DFT results

compound  symmetry  case  functional  remark  result
Li₃Ca₄RhN₄ (lithium calcium rhodium nitride)  Cmmm  -  r²SCAN  -  enthalpy of formation -0.73 eV/atom
intermetallic NaAu₃Ga₅  C2  -  r²SCAN  -  net magnetization 0.00 μB/atom
magnesium indium selenide (MgIn₂Se₄)  Imma  -  r2SCAN, of the electrons alone, at long wavelengths  -  birefringence 0.004; index of refraction 2.843
Sr₃CrN₃ (strontium chromium nitride)  P6₃/m  -  r²SCAN  -  −ε′/ε″ (800 nm) 0.00; 800 nm reflectivity 20 %; luminous transmittance in daylight (10 nm film) 56 %; difference in reflectivity between polarization directions at a wavelength of 800 nm 7 points
intermetallic CaHgIn₆  Fm3̄m  -  r²SCAN  -  solar absorptance of a flat surface 14 %; −ε′/ε″ (532 nm) 2.32; 532 nm reflectivity 85 %; luminous transmittance in daylight (10 nm film) 20 %; difference in reflectivity between polarization directions at a wavelength of 532 nm 0 points
NiAs-type chromium(II) selenide  P6₃/mmc  -  r2SCAN+rVV10  -  energy change from FM to the most stable non-FM ordering 18.8 meV per magnetic atom
CaMg₃CdB (calcium magnesium cadmium boride)  P3̄m1  -  r²SCAN  -  solar absorptance of a flat surface 16 %; −ε′/ε″ (633 nm) 2.57; 633 nm reflectivity 88 %; luminous transmittance in daylight (10 nm film) 30 %; difference in reflectivity between polarization directions at a wavelength of 633 nm 1 points
BaCdTi₂O₆ (barium cadmium titanium oxide)  R3  -  r²SCAN  -  enthalpy of formation -2.91 eV/atom
lutetium chloride (LuCl₃)  Cmcm  -  r2SCAN+rVV10  without LO-TO splitting  highest optical phonon frequency at Γ 291 cm^-1
lithium yttrium tungstate (LiYW₂O₈)  I4̄  -  HSE06  -  computed VBM–CBM gap 5.42 eV
RbBeF₃ (rubidium beryllium fluoride)  Cmc2₁  -  r²SCAN  -  theoretical density 3.13 g/cm³; signed distance to the hull of all other phases (positive above) -1 meV atom⁻¹; cohesive energy (E_coh) 4.81 eV/atom
Ca2ThP2Br2  R-3m  -  r2SCAN+rVV10  -  smallest principal value of the conduction-band effective mass tensor 0.50 mₑ; electron effective mass in the heaviest direction 14.2 mₑ; DOS effective mass of electrons mde 2.72 mₑ; vertical energy gap from the conduction band edge to the next band up 1.42 eV; smallest splitting between the lowest and next conduction bands near the conduction band minimum 1.31 eV; splitting between the spin-up and spin-down conduction band minima 0.00 eV
LiBi(CO₃)₂  R3̄  gap: HSE06, wavelength: 589, thickness: 500  r2SCAN with spin-orbit coupling, by independent particles and with the shift to HSE06's gap, at 589 nm  -  SOC-included sub-direct-gap refractive index at 589 nm 2.02; birefringence Δn at 589 nm for a photon energy below the direct gap with spin-orbit coupling included 0.270
intermetallic Th₃IrZn₃Ga₂  P6̄2m  -  r²SCAN  -  enthalpy of formation -0.59 eV/atom
KNaNb2O6  Imm2  -  r²SCAN  -  computed VBM–CBM gap 2.54 eV
ScTeBr  Pmmn  -  r²SCAN  -  effective mass of electrons 1.12 mₑ